compound & space group & case & functional & remark & result \\
\hline
Al₃In₃Sb₂As₄ & P3m1, trigonal & -3% equibiaxial strain in (112̄0), other strain components zero & r²SCAN & - & E(ε) − E(0) 23.91 meV per atom; avg. in-plane stress (+ = tension) -4.882 GPa \\
NbMo4Si & Amm2 & +2% uniaxial strain along [001], other dimensions held & DFT-LDA & - & calculated E_gap 0.00 eV \\
Cd₄BrCl₇ & Pm, monoclinic & - & rVV10 & - & shear modulus (VRH average) 10.63 GPa; VRH Young's modulus 27.82 GPa; largest normal-mode wavenumber at the simulation cell's Brillouin-zone center 228.7 cm⁻¹; enthalpy of mixing ΔH_mix from the R3̄m end members CdBr₂ and CdCl₂ 1.988 meV per atom; ν_H 0.309 \\
PoTeSe₄ & P2/m, monoclinic & strained +3.6% in shear between [100] and [010] & r2SCAN+D3(BJ) & without LO-TO splitting & maximum zone-center phonon frequency (no LO-TO splitting) 214 cm⁻¹ \\
cubic antiperovskite SnBa₃O & - & - & HSE & without LO-TO splitting & maximum zone-center phonon frequency (no LO-TO splitting) 165 cm⁻¹ \\
NaZnCl3 & Cmc21 & - & rVV10 & - & formation energy from the elements -1.59 eV atom⁻¹ \\
InSiS₃ & P3̄1m, trigonal & +1% equibiaxial strain in (0001), other strain components zero & r2SCAN+D3(BJ) & - & calculated smallest direct gap 2.311 eV \\
Li₃AsSe₃S & Cm, monoclinic & keeping the Li₃SbSe₃S lattice & HSE & without LO-TO splitting & maximum zone-center phonon frequency (no LO-TO splitting) 387 cm⁻¹ \\
Zr₃HfP₄ & Pm3̄m, cubic & - & r²SCAN & - & formation energy from the elements -1.48 eV atom⁻¹ \\
AgAt & F-43m & - & GGA-PBEsol & - & formation energy from the elements -0.20 eV atom⁻¹ \\
AlCuPt₂ & I4/mmm, tetragonal & - & DFT-LDA & - & DOS near E_F (about ±0.2 eV) 0.239 states/eV per atom; Fermi-surface average of v_F 9.663 10⁵ m/s \\
NbRhCo4 & F-43m & - & PET-OMat-S (machine-learned potential) & - & ν_H 0.310; longitudinal acoustic velocity (polycrystalline average) 5.681 km s⁻¹; speed of sound (shear waves, polycrystal) 2.978 km s⁻¹; θ_D from elastic constants 428.2 K \\
ZnBa₄ & I4/m, tetragonal & - & r2SCAN+SOC & doubtful: it includes the strain energy of another functional's geometry & formation energy from the elements -0.08 eV atom⁻¹ \\
Ni₂CaSi & Pmmn, orthorhombic & - & GGA-PBEsol & - & bulk elastic modulus 80 GPa \\
Sn₃GeS₂Se₆ & P3m1, trigonal & (0001) biaxial strain, ε = -0.8% & rVV10 & - & average volume per atom 25.2 A^3/atom \\
Sr2BiTaO6 & C2/m & - & GGA-PBEsol & - & bulk elastic modulus 136 GPa \\